DFT results

Crystal, Symmetry, Case, Functional, Remark, γ_surf [J/m^2], measured
NbP2 (niobium diphosphide), "C2/m, monoclinic", "(100)-oriented surface, 15.4 Å thick film", DFT-r2SCAN, -, 2.3, -
As2BeSn, "R3m, rhombohedral", "(11-20)-oriented surface, 4.0 Å thick film", SCAN, doubtful: it includes the strain energy of another functional's geometry, 0.6, -
WC-type niobium nitride, -, "(11-20)-oriented surface, 14.8 Å thick film", DFT-r2SCAN, doubtful: it includes the strain energy of another functional's geometry, 3.2, -
SrAu2, P6/mmm, "(11-20) surface, 7.2 Å film", DFT-PBE, -, 0.7, -
ordered Sc0.5Al0.5N, "Pna2_1, orthorhombic", "(010)-oriented surface, 13.7 Å thick film", BLYP, doubtful: it includes the strain energy of another functional's geometry, 1.5, -
LiOsO3, R-3c, "(11-20) surface, 10.2 Å film", DFT-PBE, doubtful: it includes the strain energy of another functional's geometry, 1.2, -
Tl2TiF6, P-3m1, "(11-20) surface, 5.9 Å film", DFT-r2SCAN, doubtful: it includes the strain energy of another functional's geometry, 0.2, -
ScTaGa2As2, F222, "(110) surface, 4.4 Å film", PET-OMat-S (machine-learned potential), -, 0.7, -
L1₀-ordered AgAu, -, "(101)-oriented surface, 7.2 Å thick film", EAM (force field), -, 1.0, -
O6Pb2SnTi, "Amm2, orthorhombic", "(010)-oriented surface, 12.0 Å thick film", DFT-PBE, -, 0.5, -
Co2Ge2Y, "I4/mmm, tetragonal", "(100)-oriented surface, 5.9 Å thick film", DFT-PBEsol, -, 2.1, -
Ge2N4Si, "P2_1/m, monoclinic", "(010)-oriented surface, 4.5 Å thick film", DFT-PBEsol, -, 2.5, -
wurtzite ZnS, P63mc, "(10-10) surface, 9.8 Å film", PET-OMAD-S+D3(BJ) (machine-learned potential), -, 0.7, -
vacancy-ordered double perovskite rubidium hexabromostannate, -, "(111)-oriented surface, 12.3 Å thick film", DFT-r2SCAN, -, 0.1, -
beta-silicon nitride, -, "(0001)-oriented surface, 7.3 Å thick film", PBE+D3, doubtful: it includes the strain energy of another functional's geometry, 3.1, Si3N4 (phase not stated): mean surface energy 1.8 J/m² (clean powder surface)
C49 titanium disilicide, -, "(001)-oriented surface, 5.4 Å thick film", MACE-MPA-0 (machine-learned potential), -, 1.8, -